{"compound": "amorphous In-Ga-Zn oxide (In:Ga:Zn = 4:2:3)", "system": "In atom (bonded to 6 O at 2.09 to 2.29 Å), defect-free, quenched sample 5", "method": "HSE06 on r2SCAN geometries", "remark": "such values missed their lab check, which had only other elements; a learned potential made the glass; the sign means little, as η is near 1", "quadrupole coupling C_Q of ¹¹⁵In [MHz]": 204}
{"compound": "AlN", "space_group": "P63mc", "system": "recoiling N atom, wurtzite structure, bonded to 4 Al, 192-atom cell at 0 K, kicked along [0.19 0.81 -1 0.17], 14° from pointing at a bonded neighbour, on a line that passes 0.4 Å from the Al atom 1.8 Å ahead, one trajectory after a recoil of 61.6 eV", "method": "r2SCAN molecular dynamics", "potential energy over the perfect crystal's (at 26.04 fs) [eV]": 33.11, "potential energy over the perfect crystal's (at 38.42 fs) [eV]": 35.43, "potential energy over the perfect crystal's (at 58.45 fs) [eV]": 42.95, "potential energy over the perfect crystal's (at 88.06 fs) [eV]": 42.33, "potential energy over the perfect crystal's (at 130.55 fs) [eV]": 31.46, "potential energy over the perfect crystal's (at 195.73 fs) [eV]": 28.84}
{"compound": "amorphous WO3 with 4.1 OH/nm² (model of the native oxide on W)", "system": "reaction MoCp2H2 → MoH(C5H5)2* + H* (MoCp2H2 = bis(cyclopentadienyl)dihydridomolybdenum), 1.46 nm² of surface per supercell", "method": "r2SCAN+rVV10", "remark": "an unconfirmed saddle; one patch of a glass that a learned potential made", "lower bound on the transition state's imaginary frequency [cm-1]": 332}
{"compound": "the reaction Co(CO)3* → Co(CO)2* + CO* on Si-terminated CoSi2(111) precovered with 16.1 Si per nm²", "system": "1.12 nm² cell", "method": "optB88-vdW//rev-vdW-DF2", "remark": "the same calculation in rev-vdW-DF2 missed its lab check on clean surfaces' barriers", "activation barrier from the adsorbed reactant [eV]": 0.27, "reverse activation barrier from the separately adsorbed products [eV]": 0.30}
{"compound": "OH-terminated α-cristobalite SiO2(101) (4.9 single silanols/nm²)", "system": "etch step (*NH)2(*O)SiF + HF(g) + HF(g) → (*NH)(*O)SiF2···*NH2 + HF(g) (HF adding across the Si-N back bond, with a second HF as the proton's relay; NH in place of two of the site's O neighbours), periodic surface cell, 1.63 nm² in area", "method": "rev-vdW-DF2//r2SCAN+rVV10", "remark": "r2SCAN+rVV10 missed its lab check on barriers; a better way to the gas may need less; a higher saddle may lie on the way; the saddle covers only a later part of the step", "overall barrier (largest rise from any state to a later one, desorption included) [eV]": 0.72}
{"compound": "NH2/NH-terminated amorphous Si3N4 (4.3 NH2/nm², 4.3 NH/nm²)", "system": "benzotriazole adsorbed, 1.16 nm² of surface per supercell", "method": "transition-state theory on ωB97M-V//r2SCAN+rVV10", "remark": "not checked against measurements; one patch of a glass that a learned potential made; the slab has a lower form", "Arrhenius activation energy of molecular desorption (250 °C) [eV]": 1.03, "log10 of the rate constant of molecular desorption in s⁻¹ (150 °C)": 4.8, "log10 of the rate constant of molecular desorption in s⁻¹ (250 °C)": 7.2, "log10 of the rate constant of molecular desorption in s⁻¹ (350 °C)": 8.8, "log10 of the rate constant of molecular desorption in s⁻¹ (450 °C)": 9.9}
{"compound": "an isolated pair of neutral Zn and Te atoms", "system": "lowest electronic state found, relative to the separate atoms", "method": "scalar-relativistic ωB97M-V", "remark": "not checked against measurements", "interaction energy (0.7 Å apart) [eV]": 737.3, "interaction energy (0.8 Å apart) [eV]": 450.4, "interaction energy (0.9 Å apart) [eV]": 273.8, "interaction energy (1 Å apart) [eV]": 167.1, "interaction energy (1.1 Å apart) [eV]": 103.6, "interaction energy (1.2 Å apart) [eV]": 65.44}
{"compound": "bare Au(111) surface", "system": "ordered monolayer of the phosphonic acid C8H19O3P (R-PO(OH)2 → RPO3* + H2, R = octyl), packing density 3.43 molecules/nm², 1 per supercell", "method": "rev-vdW-DF2", "remark": "this kind of calculation missed its lab check; such changes were mostly too negative; without the herringbone reconstruction", "change in work function on coating [eV]": -0.09}
{"compound": "(100)-oriented Si0.5Ge0.5 (2×1 reconstruction, starting termination of one H per dimer atom, subsequent HF uptake of 1.6 nm⁻²)", "system": "recoil ejection of GeH2 from the surface, kick along the outward normal to the group GeH2 as a whole, which has 1 Ge-Ge and 1 Ge-Si bonds to the surface and whose Ge lies 1.34 Å below the highest atom, 1.22 nm² cell at 0 K, one trajectory after a recoil of 5.498 eV", "method": "r2SCAN molecular dynamics", "magnetic moment within the GeH2's atomic spheres (at 14.8 fs) [μB]": 0.00, "magnetic moment within the GeH2's atomic spheres (at 29.8 fs) [μB]": 0.00, "magnetic moment within the GeH2's atomic spheres (at 49.3 fs) [μB]": 0.00, "magnetic moment within the GeH2's atomic spheres (at 80.8 fs) [μB]": 0.00, "magnetic moment within the GeH2's atomic spheres (at 131.8 fs) [μB]": 0.00}
{"compound": "the reaction Al(CH3)2ClF* → Al(CH3)ClF* + CH3* on Al-terminated γ-TiAl(110)", "method": "harmonic transition-state theory on r2SCAN+rVV10//rev-vdW-DF2", "remark": "the same calculation in rev-vdW-DF2 missed its lab check on barriers; the slab's lower magnetic state isn't used", "log10 of the forward rate constant in s⁻¹ (200 °C)": 3.2, "log10 of the forward rate constant in s⁻¹ (300 °C)": 4.6, "log10 of the forward rate constant in s⁻¹ (400 °C)": 5.7, "log10 of the backward rate constant in s⁻¹ (300 °C, per site at unit coverages)": 4.2}
{"compound": "gaseous Ru(dmbd)(CO)3⁻", "system": "doublet, rearranged, anion of: tricarbonyl(2,3-dimethylbutadiene)ruthenium", "method": "ωB97X-D3(BJ)", "shortest Ru-C distance [Å]": 1.865}
{"compound": "BH2 adsorbed on Mo(110)", "method": "optB88-vdW//rev-vdW-DF2", "remark": "the same calculation in rev-vdW-DF2 missed its lab check", "formation energy (against BH3(g) and H2(g)) [eV]": -2.31}
{"compound": "CoAl (cobalt aluminide)", "space_group": "Pm-3m, no. 221", "system": "isolated [111] nanowire with a diameter of 1.06 nm, made, 38-atom Al19Co19 repeat unit", "method": "r2SCAN on rescaled PBEsol geometries", "density of states at the Fermi level [states/(eV atom)]": 0.381}
{"compound": "amorphous SiOₓ with x = 1.75 (modelled as Si40O70)", "system": "reaction Si-O + NH3 → Si-NH2 + H-O of one molecule with one Si-O bond, at one 1.61 Å bond picked as typical, with the attacked Si bonded to 4 O, and the leaving O to 2 Si at an angle of 142° to the bond, with the molecule beside it, before it reacts", "method": "r2SCAN+rVV10", "remark": "the glass is a bond-switching model; other bonds change too", "distance from the attacked Si to the leaving O [Å]": 1.62, "distance from the attacked Si to the molecule's N [Å]": 4.88, "distance from the molecule's N to the transferred H [Å]": 1.02, "distance from the leaving O to the transferred H [Å]": 3.10}
{"compound": "a CuInP2S6-type monolayer of CuInP2Se6", "system": "in a form with no polar shift, on its own relaxed lattice", "method": "r2SCAN+rVV10", "remark": "not checked against measurements", "energy relative to the polar form [meV per 10-atom cell]": 105.40}
{"compound": "reaction Ru(Me-amd)2(CO)2* → Ru(Me-amd)(CO)2* + Me-amd* on Al-terminated RuAl(100)", "system": "Me-amd: N,N'-dimethylacetamidinate", "method": "optB88-vdW//rev-vdW-DF2", "remark": "the same calculation in rev-vdW-DF2 missed its lab check; the saddle is mainly another motion than the bond's breaking", "activation barrier from the adsorbed reactant [eV]": 0.98, "energy of the transition state relative to the gas-phase reactant [eV]": -1.45}
{"compound": "aqueous deprotonation with ligand loss [Cu(NH3)(H2O)2]⁺ → [Cu(NH3)(OH)] + H2O + H⁺", "method": "r2SCAN-D4/SMD//B3LYP-D4 with no outer waters and a literature proton hydration energy", "remark": "the same calculation in ωB97M-V/SMD missed its lab check; the method's mean absolute error on like measurements is 4.0 log units", "pKa at 25 °C": 6.5}
{"compound": "reaction Ni(CH2CHCH2)(Cp)* → Ni(CH2CHCH2)* + (Cp)* on Al/Ni-terminated NiAl(110)", "method": "RPBE//rev-vdW-DF2", "remark": "the saddle is mainly another motion than the bond's breaking; the reactant is unbound in this method, so this means little", "activation barrier from the adsorbed reactant [eV]": 1.77}
{"compound": "the reaction cyclo[CH(CH3)CH2CH2CH2CH2]* → cyclo[C(CH3)CH2CH2CH2CH2]* + H* on Rh(211)", "method": "harmonic transition-state theory on rev-vdW-DF2", "remark": "this method missed its lab check on barriers", "log10 of the forward rate constant in s⁻¹ (200 °C)": 9.8, "log10 of the forward rate constant in s⁻¹ (300 °C)": 10.2, "log10 of the forward rate constant in s⁻¹ (400 °C)": 10.6, "log10 of the backward rate constant in s⁻¹ (300 °C, per site at unit coverages)": 6.7, "log10 of the reaction probability per collision from the gas (300 °C)": -0.1}
{"compound": "thermal IrSi ALD on IrSi(011) (Si termination, b < a < c) with IrCl(CO)3 as the precursor and Si2Cl6 followed by H2 as co-reactants", "system": "doses: 10 Pa for 2 s then 100 Pa for 10 s then 100 Pa for 10 s, with 5 s purges", "method": "a mean-field microkinetic model on optB88-vdW//rev-vdW-DF2 (worse than guessing on published processes)", "remark": "this model missed its lab check; growth from the precursor alone may be false; the model has no sink for the precursor's carbon, so any that stays limits growth; some by-products' volatility is assumed; saturation is unsure, as dense layers rebuild the surface; no growth of IrSi; that may be false, as this functional puts deposition too far uphill", "net Ir growth per cycle (100 °C) [atoms/nm²]": 0.00, "net Si growth per cycle (100 °C) [atoms/nm²]": 0.00}
{"compound": "InGaZnO4 (amorphous, quench rate = 3 K/ps)", "system": "O atom (neighbours Zn at 1.95 Å (which has 4 O), Ga at 2.03 Å (5 O), In at 2.15 Å (3 O), In at 2.15 Å (6 O); 3.32 Å from the defect) at an O vacancy (charge +1; the missing O was bonded to 1 In, 1 Ga and 2 Zn; nearest metals In at 1.7 Å, Ga at 2.0 Å, Zn at 2.3 Å, Zn at 2.6 Å and Ga at 3.5 Å)", "method": "DFT (r2SCAN)", "remark": "a learned potential made the glass; this form is never the stable one in HSE06", "net s spin on the atom (in its PAW sphere) [electrons]": 0.002, "net p spin on the atom (in its PAW sphere) [electrons]": 0.044}
{"compound": "RuH2(PF3)4* dissociation into RuH2(PF3)3* and PF3* on Ru(0001) with 5.7 preadsorbed CO per nm²", "system": "slab area 1.59 × 10⁻¹⁴ cm² per cell", "method": "harmonic transition-state theory on rev-vdW-DF2", "remark": "this method missed its lab check on clean surfaces' barriers; further bonds break past the saddle", "log10 of the backward rate constant in s⁻¹ (300 °C, per site at unit coverages)": -5.0, "log10 of the reaction probability per collision from the gas (300 °C, if the layer doesn't block it)": 0.0}
{"compound": "Ca/Si co-substituted AlN in the layered hexagonal phase, kept flat, with cation-site fractions of 8.33% and 8.33%, respectively", "system": "epitaxial constraint: wurtzite-phase (0001), biaxial strain -2%, single quasirandom configuration, Al40Ca4Si4N48", "method": "DFT (LDA)", "remark": "not checked against measurements", "lattice constant a [Å]": 3.061, "lattice constant c [Å]": 4.561}
{"compound": "Si2N2O (disilicon dinitride oxide)", "space_group": "Cmc21, no. 36", "system": "H in an interstitial position (H(i)), most stable geometry for each charge state", "method": "hybrid DFT (HSE06)", "remark": "not checked against measurements", "transition level above valence band (+1/-1) [eV]": 3.80, "pressure coefficient of the transition level's height above the valence band (+1/-1) [meV/GPa]": 25, "pressure coefficient of the transition level's depth below the conduction band (+1/-1) [meV/GPa]": 32}
{"compound": "gaseous BBr2I⁻", "system": "doublet, anion of: dibromoiodoborane", "method": "ωB97X-D3(BJ)", "B-Br distance (center to ligand) [Å]": 1.996, "B-I distance [Å]": 2.217, "Br-B-Br angle [degrees]": 113, "Br-B-I angle [degrees]": 113}
{"compound": "an isolated pair of neutral Be and Zr atoms", "system": "lowest electronic state found, spin-unrestricted", "method": "scalar-relativistic r2SCAN", "net number of unpaired spins (0.4 Å apart)": 2, "net number of unpaired spins (0.45 Å apart)": 0.00, "net number of unpaired spins (0.5 Å apart)": 0.00, "net number of unpaired spins (0.6 Å apart)": 0.00, "net number of unpaired spins (0.7 Å apart)": 0.00, "net number of unpaired spins (0.8 Å apart)": 0.00}
{"compound": "prereaction complex for the ligand exchange Ta(CH3)3Cl2(g) + Si2H6(g) → TaH(CH3)2Cl2(g) + CH3SiH2SiH3(g)", "system": "spin-zero state", "method": "PW6B95-D3(BJ)//ωB97X-D3(BJ)", "remark": "not checked against measurements", "enthalpy at 298 K relative to the separated reactants [kJ/mol]": -13.1}
{"compound": "surface reaction SiCl2N(C(CH3)(NCH(CH3)2))(CH(CH3)2)(ads) → SiClN(C(CH3)(NCH(CH3)2))(CH(CH3)2)(ads) + Cl(ads) on CoSi(100) with Co/Si termination", "method": "r2SCAN+rVV10//rev-vdW-DF2", "remark": "the same calculation in rev-vdW-DF2 missed its lab check; the slab's lower magnetic state isn't used", "activation barrier from the adsorbed reactant [eV]": 0.51}
{"compound": "gas-phase ligand exchange via proton transfer NbCl5 + HN(CH3)2 → Nb(N(CH3)2)Cl4 + HCl", "method": "ωB97X-D3(BJ)", "Nb-N distance (new bond in the first product) [Å]": 1.88, "Nb-N Mayer bond order (new bond in the first product)": 1.28, "Hirshfeld charge on the Nb in the first product [e]": 0.76, "H-Cl distance (new bond in the second product) [Å]": 1.28, "H-Cl Mayer bond order (new bond in the second product)": 0.99}
{"compound": "a Ge dangling bond (backed by two Si and one Ge) near the interface of SiO2 on relaxed Si0.75Ge0.25(001)", "system": "1.4 Å into the Si0.75Ge0.25 from interface 1, total charge 0, reaction: Ge• + H2 → Ge-H + H", "method": "HSE06 + transition-state theory with a kT/h prefactor", "remark": "one path at one site in one model; the released atom ends up bonded, not free; an end point may not be fully relaxed; the reactants have a lower arrangement; this method missed its lab check", "log10 of the zero-point-corrected forward rate per second (at 125 °C)": -1.8, "log10 of the zero-point-corrected forward rate per second (at 400 °C)": 4.4}
{"compound": "one excess Co atom in hydrogenated a-SiN at 20 at.% H", "system": "in charge state 0, mean value across supercells", "method": "DFT (r2SCAN)", "remark": "not checked against measurements; the glass is a bond-switching model", "barrier to migrate 10 Å from its lowest site [eV]": 2.30}
{"compound": "amorphous In-Zn oxide (In:Zn = 5:1)", "system": "O atom (bonded to 3 In at 2.06 to 2.27 Å), defect-free, quenched sample 2", "method": "r2SCAN with semicore states", "remark": "such values missed their lab check; a learned potential made the glass", "quadrupole coupling C_Q of ¹⁷O [MHz]": 5.40}